First-principles data

Cd₄STe₂Se (space group Pmm2, #25), Ag(Cd) defect (next to 2 Se and 2 Te), doped with 12.5% silver by LDA -> lattice constant a 4.319 angstrom, cell parameter along the b axis 8.441 angstrom, unit-cell edge length c 6.300 angstrom, average distance from the dopant site to its 4 nearest neighbors 2.622 angstrom, ΔV_atom/V_atom -1.760 %
ordered Ta₀.₅Nb₀.₅N (space group Pmm2, #25), C(N) defect (next to 4 Nb and 2 Ta), doped with 12.5% carbon by PBEsol -> lattice constant a 2.859 angstrom, cell parameter along the b axis 2.941 angstrom, unit-cell edge length c 5.097 angstrom, average distance from the dopant site to its 6 nearest neighbors 2.214 angstrom, ΔV_atom/V_atom 0.576 %
Ru (space group Fm-3m, #225) by PBEsol -> lattice constant a 3.768 angstrom
Ag₅PS₄Cl₂ (space group Amm2, #38), Si(P) defect, 1 out of 4 by PBEsol -> lattice constant a 7.353 angstrom, cell parameter along the b axis 11.04 angstrom, unit-cell edge length c 6.075 angstrom, average distance from the dopant site to its 4 nearest neighbors 2.140 angstrom, ΔV_atom/V_atom 0.115 %
ordered Ge₀.₃₇₅Si₀.₆₂₅ (space group Pm, #6) by PBEsol -> lattice constant a 6.764 angstrom, cell parameter along the b axis 3.909 angstrom, unit-cell edge length c 6.767 angstrom, cell angle beta (conventional cell) 109.4 deg
In₃Ga₂AlN₆ (space group P3m1, #156) by PBEsol -> lattice constant a 3.340 angstrom, unit-cell edge length c 16.44 angstrom
K₆MnO₄ (space group P6₃mc, #186), Fe(Mn) defect, 1 out of 4 by PBEsol -> lattice constant a 8.557 angstrom, unit-cell edge length c 6.502 angstrom, average distance from the dopant site to its 4 nearest neighbors 1.908 angstrom, ΔV_atom/V_atom 1.196 %
TaSnSe₄ (space group P-3m1, #164), Bi(Ta) defect, 1 out of 4 by PBE+D3(BJ) -> lattice constant a 3.761 angstrom, unit-cell edge length c 11.95 angstrom, average distance from the dopant site to its 6 nearest neighbors 2.833 angstrom, ΔV_atom/V_atom 4.736 %
zinc-blende GaAs (space group F-43m), Si substituting for As, 1 in 16 by PBE -> lattice constant a 5.738 angstrom, average distance from the dopant site to its 4 nearest neighbors 2.410 angstrom, ΔV_atom/V_atom -0.322 %
BaCaZr₂O₆ (space group P4/mmm, #123) by PBE -> lattice constant a 4.184 angstrom, unit-cell edge length c 8.363 angstrom, D_calc 5.171 g/cm^3, average nearest-neighbor distance 2.249 angstrom, mean bond length at the Ca site for 12-fold coordination 2.915 angstrom
AlB₂P₂As (space group P3m1, #156) by PBE -> lattice constant a 3.487 angstrom, unit-cell edge length c 8.769 angstrom, D_calc 3.336 g/cm^3, average nearest-neighbor distance 2.082 angstrom, shortest nearest-neighbor distance 1.969 angstrom
Cu₂InAlS₄ (space group I-4, #82), Co(Cu) defect (site 1 of 2), 1 out of 8 by PBE -> lattice constant a 5.468 angstrom, unit-cell edge length c 10.86 angstrom, average distance from the dopant site to its 4 nearest neighbors 2.267 angstrom, ΔV_atom/V_atom -0.089 %
rock salt SnAs (space group Fm-3m, #225) by r2SCAN -> lattice constant a 5.750 angstrom [lab value: a = 5.725 Å (rock salt)]
TiNbAl₆ (space group C2/m, #12), Ge(Al) defect (next to 8 Al, 1 Nb and 3 Ti), 1 out of 18 by r2SCAN -> lattice constant a 9.374 angstrom, cell parameter along the b axis 3.824 angstrom, unit-cell edge length c 7.653 angstrom, average distance from the dopant site to its 12 nearest neighbors 2.825 angstrom, ΔV_atom/V_atom -0.376 %
BiRuO₃ (space group R3c, #161), P(O) defect, doped with 16.7% phosphorus by PBE -> lattice constant a 5.838 angstrom, unit-cell edge length c 13.67 angstrom, average distance from the dopant site to its 2 nearest neighbors 2.226 angstrom, ΔV_atom/V_atom 12.81 %
AgLiSe (space group F-43m, #216) by PBE -> lattice constant a 6.266 angstrom, D_calc 5.232 g/cm^3, average nearest-neighbor distance 2.713 angstrom, mean bond length at the Ag site for 4-fold coordination 2.713 angstrom